DFT results

compound & space group & functional & wavenumber of the highest-lying longitudinal polar phonon [cm-1] \\
\hline
SrYO(BO$_3$) & Pnma & r²SCAN & 1347 \\
B1 Cl2 Cs1 O3 Zn2 & R32, rhombohedral & r²SCAN & 1313 \\